DFT results

[r2SCAN] orthorhombic CaLa2PtGe2 [Pnma]: density = 6.93 g/cm³, energy above competing phases = 49 meV/atom, cohesive energy = 4.89 eV/atom, states at Fermi level = 0.09 per eV per atom
[r2SCAN] cubic Cs2BeGeO4 [F-43m]: volume = 16 Å³/atom
[HSE06] orthorhombic Sr3O(CO4) [Pnma]: calculated least direct gap = 5.95 eV
[r2SCAN] SiC: 4H-SiC with 2 N added and 3 C removed, in charge state +2, structure 46e29c: energy from the start = -0.34 eV
[r²SCAN+rVV10] rhombohedral Ba2MgB6O12 [R-3]: net moment = 0.0 μB/atom
[r²SCAN+rVV10] trigonal Na2PtC2 [P-3m1], (11-20) face: surface energy = 0.6 J/m2
[PBE] cubic AcPo [Fm-3m]: net moment = 0.0 μB/atom
[PBEsol] ZrO2: monoclinic ZrO2 with 1 Nb added, and 1 O and 1 Zr removed, in charge state +1, structure 3b37d9: energy from the start = -0.54 eV